r²SCAN+U predicts that monoclinic ferric arsenate has a phonon cutoff frequency of 975 cm^-1, a frequency of the highest longitudinal optical (LO) mode at the Γ point of 974 cm^-1, an average phonon wavenumber of 407 cm^-1, a TD derived from the average phonon frequency of 781 K, a maximum phonon gap of 139 cm^-1 and a vibrational energy at 0 K of 75.7 meV/atom.
DFT-r2SCAN gives alpha′-Ag3In (Pm-3m) a phonon cutoff frequency of 157 cm^-1, an average phonon wavenumber of 95 cm^-1, a TD derived from the average phonon frequency of 182 K, a maximum phonon gap of 0 cm^-1, a vibrational energy at 0 K of 17.6 meV/atom and a cV(298 K) of 0.223 J/g·K.
DFT-r2SCAN predicts that stillwellite-type lanthanum borogermanate (No. 144) has a phonon cutoff frequency of 1111 cm^-1, a frequency of the highest longitudinal optical (LO) mode at the Γ point of 1104 cm^-1, an average phonon wavenumber of 464 cm^-1, a TD derived from the average phonon frequency of 890 K, a maximum phonon gap of 21 cm^-1 and a vibrational energy at 0 K of 86.2 meV/atom.
r²SCAN+rVV10 predicts that rocksalt strontium polonide has a phonon cutoff frequency of 144 cm^-1, a frequency of the highest longitudinal optical (LO) mode at the Γ point of 144 cm^-1, an average phonon wavenumber of 84 cm^-1, a TD derived from the average phonon frequency of 161 K, a maximum phonon gap of 12 cm^-1 and a vibrational energy at 0 K of 15.6 meV/atom.
r²SCAN+rVV10 predicts that C₁₂H₁₆CoN₂O₈ (No. 44) has a phonon cutoff frequency of 3415 cm^-1 and a frequency of the highest longitudinal optical (LO) mode at the Γ point of 3407 cm^-1.
DFT-r2SCAN gives erbium ruthenate pyrochlore (remark: may be too low, without LO-TO splitting) a phonon cutoff frequency of 729 cm^-1.
DFT-r2SCAN gives SrZnPF (P4/nmm) a phonon cutoff frequency of 387 cm^-1, a frequency of the highest longitudinal optical (LO) mode at the Γ point of 387 cm^-1, an average phonon wavenumber of 193 cm^-1, a TD derived from the average phonon frequency of 371 K, a maximum phonon gap of 16 cm^-1 and a vibrational energy at 0 K of 36.0 meV/atom.
DFT-r2SCAN predicts that tribarium tungstate (Ba₃WO₆) (No. 148) has a phonon cutoff frequency of 769 cm^-1, an average phonon wavenumber of 278 cm^-1, a TD derived from the average phonon frequency of 533 K, a maximum phonon gap of 110 cm^-1, a vibrational energy at 0 K of 51.7 meV/atom and a cV(298 K) of 0.300 J/g·K.
DFT-r2SCAN gives Er₂Mg₂Ru (No. 139) a phonon cutoff frequency of 237 cm^-1, an average phonon wavenumber of 140 cm^-1, a TD derived from the average phonon frequency of 268 K, a maximum phonon gap of 0 cm^-1, a vibrational energy at 0 K of 26.0 meV/atom and a cV(298 K) of 0.247 J/g·K.
r²SCAN+rVV10 predicts that AgGeLaTe₃ (No. 11) has a phonon cutoff frequency of 167 cm^-1, a frequency of the highest longitudinal optical (LO) mode at the Γ point of 167 cm^-1, an average phonon wavenumber of 95 cm^-1, a TD derived from the average phonon frequency of 181 K, a maximum phonon gap of 0 cm^-1 and a vibrational energy at 0 K of 17.6 meV/atom.
r²SCAN+rVV10 predicts that CdSnTe₄Tl₂ (No. 121) has a phonon cutoff frequency of 194 cm^-1, a frequency of the highest longitudinal optical (LO) mode at the Γ point of 194 cm^-1, an average phonon wavenumber of 81 cm^-1, a TD derived from the average phonon frequency of 156 K, a maximum phonon gap of 23 cm^-1 and a vibrational energy at 0 K of 15.1 meV/atom.
DFT-r2SCAN gives Ag₂Cr₂S₆Ti (No. 162) a phonon cutoff frequency of 374 cm^-1, a frequency of the highest longitudinal optical (LO) mode at the Γ point of 364 cm^-1, an average phonon wavenumber of 202 cm^-1, a TD derived from the average phonon frequency of 387 K, a maximum phonon gap of 25 cm^-1 and a vibrational energy at 0 K of 37.5 meV/atom.
r²SCAN+U gives ordered Ba₀.₂₅Sr₀.₇₅CoO₃ (No. 1) a phonon cutoff frequency of 684 cm^-1, an average phonon wavenumber of 347 cm^-1, a TD derived from the average phonon frequency of 665 K, a maximum phonon gap of 0 cm^-1, a vibrational energy at 0 K of 64.5 meV/atom and a cV(298 K) of 0.464 J/g·K.
r²SCAN+rVV10 predicts that Ag2CdSiSe4 (I-42m) has a phonon cutoff frequency of 427 cm^-1, a frequency of the highest longitudinal optical (LO) mode at the Γ point of 427 cm^-1, an average phonon wavenumber of 150 cm^-1, a TD derived from the average phonon frequency of 287 K, a maximum phonon gap of 158 cm^-1 and a vibrational energy at 0 K of 27.8 meV/atom.
DFT-r2SCAN gives F₈RbTc (No. 129) a phonon cutoff frequency of 671 cm^-1, a frequency of the highest longitudinal optical (LO) mode at the Γ point of 669 cm^-1, an average phonon wavenumber of 308 cm^-1, a TD derived from the average phonon frequency of 591 K, a maximum phonon gap of 131 cm^-1 and a vibrational energy at 0 K of 57.3 meV/atom.
r²SCAN+U gives MnO₄Pt (No. 109) (remark: has imaginary modes; may be too low, without LO-TO splitting) a phonon cutoff frequency of 812 cm^-1.
DFT-r2SCAN gives Hf₆N₈Sc (No. 225) a phonon cutoff frequency of 632 cm^-1, an average phonon wavenumber of 350 cm^-1, a TD derived from the average phonon frequency of 672 K, a maximum phonon gap of 101 cm^-1, a vibrational energy at 0 K of 65.2 meV/atom and a cV(298 K) of 0.234 J/g·K.
DFT-r2SCAN gives CoGe₂La (No. 63) a phonon cutoff frequency of 269 cm^-1, an average phonon wavenumber of 149 cm^-1, a TD derived from the average phonon frequency of 285 K, a maximum phonon gap of 8 cm^-1, a vibrational energy at 0 K of 27.6 meV/atom and a cV(298 K) of 0.277 J/g·K.
DFT-r2SCAN gives C₂TaTi (No. 123) a phonon cutoff frequency of 789 cm^-1, an average phonon wavenumber of 408 cm^-1, a TD derived from the average phonon frequency of 782 K, a maximum phonon gap of 145 cm^-1, a vibrational energy at 0 K of 75.9 meV/atom and a cV(298 K) of 0.281 J/g·K.
r²SCAN+rVV10 predicts that europium trichloride (EuCl₃) (No. 11) (remark: may be too low, without LO-TO splitting) has a phonon cutoff frequency of 241 cm^-1.
DFT-r2SCAN predicts that H₅MgRb₃ (No. 140) has a phonon cutoff frequency of 1372 cm^-1, an average phonon wavenumber of 440 cm^-1, a TD derived from the average phonon frequency of 844 K, a maximum phonon gap of 479 cm^-1, a vibrational energy at 0 K of 81.9 meV/atom and a cV(298 K) of 0.546 J/g·K.
r²SCAN+rVV10 gives orthorhombic cesium calcium iodide a phonon cutoff frequency of 204 cm^-1, a frequency of the highest longitudinal optical (LO) mode at the Γ point of 204 cm^-1, an average phonon wavenumber of 79 cm^-1, a TD derived from the average phonon frequency of 151 K, a maximum phonon gap of 48 cm^-1 and a vibrational energy at 0 K of 14.7 meV/atom.
r²SCAN+rVV10 gives indium monosulfide (InS) (No. 194) a phonon cutoff frequency of 324 cm^-1, a frequency of the highest longitudinal optical (LO) mode at the Γ point of 316 cm^-1, an average phonon wavenumber of 183 cm^-1, a TD derived from the average phonon frequency of 351 K, a maximum phonon gap of 90 cm^-1 and a vibrational energy at 0 K of 34.0 meV/atom.
DFT-r2SCAN gives rocksalt neodymium mononitride (remark: has imaginary modes; may be too low, without LO-TO splitting) a phonon cutoff frequency of 540 cm^-1.